Calculated properties

formula; space group; method; B (hydrostatic compression) [GPa]
cubic caesium hexafluorozirconate (Cs2ZrF6); No. 225; r2SCAN, under hydrostatic pressure; 15
rhombohedral GaLuF6; No. 148; r2SCAN, under hydrostatic pressure; 10
scheelite-type silver pertechnetate; No. 88; r2SCAN+rVV10, under hydrostatic pressure; 59